Calculated properties

Task: estimate the r2SCAN result for a-SiO<sub>2</sub>/largely crystalline HfO<sub>2</sub> with a mixed MgO_x–PoO_x layer (50% Mg, 50% Po, dose 10.9×10¹⁴ cations/cm²) (remark: a learned potential made the glass; this method failed its lab check).
Answer: increase in stack thickness 3.429 Å and formation energy per cation from the crystalline oxide -0.070 eV

Q: What does r2SCAN give for an a-SiO<sub>2</sub>/largely crystalline HfO<sub>2</sub> stack with a dipole layer of 75% Po/25% Lu oxide (remark: a learned potential made the glass)?
A: The increase in stack thickness is 2.983 Å and the formation energy per cation from the crystalline oxide is -0.031 eV.